Q: What does r2SCAN give for CaZrN$_2$ (space group Imma, no. 74)?
A: The heat of formation is -1.63 eV per atom.

Q: What does rev-vdW-DF2 give for SrZnSb$_2$ (space group P4/nmm, no. 129) (remark: doubtful)?
A: The density of states N(E) averaged over approximately E$_F$ ± 0.4 eV is 0.175 states/eV per atom.

Task: estimate the r2SCAN+rVV10 result for a Mg atom occupying an In lattice site (Mg_In) in cubic Fr2AgInCl6 (space group Fm-3m) (1 in every 4 substituted) (remark: doubtful).
Answer: total spin moment m$_s$ of the cell 0.957 Bohr magnetons

Q: What does SG4 give for NbRh(100) surface (space group Pmma, no. 51) (20.4 Å thick layer) (remark: doubtful: it includes the strain energy of another functional's geometry)?
A: The surface formation energy is 2.52 J m-2.

Task: estimate the r2SCAN result for a substitutional antimony impurity at the palladium site (SbPd) (10-fold site) in Pd$_3$S (space group Cmcm, no. 63) (dopant: Sb, 2.08%) (remark: doubtful: the average over energy may be far from the value at the Fermi level itself, and can even change the other way).
Answer: density of states N(E) averaged over approximately E$_F$ ± 0.4 eV 0.499 states/eV per atom

Task: estimate the LDA result for a (110)-cut slab of PtPdCu$_2$ (around 8 angstroms thick, outermost copper swapped out for magnesium).
Answer: density of states N(E) averaged over approximately E$_F$ ± 0.2 eV 0.378 states/eV per atom

Task: estimate the r2SCAN result for the neutral gallium vacancy (VGa) (6-fold site) in ordered In$_{1.5}$Ga$_{1.5}$Se$_4$ (space group R$\bar{3}$m, no. 166) (28-atom simulation cell).
Answer: average outward movement of the atoms coordinating the defect site -0.003 Å and maximum host-atom displacement 0.366 Å

Q: What does r2SCAN+SOC give for Y$_4$AuAl$_3$(110) surface (space group P4/mmm, no. 123) (10.1 Å thick layer) (remark: doubtful: it includes the strain energy of another functional's geometry)?
A: The surface formation energy is 1.11 J m-2.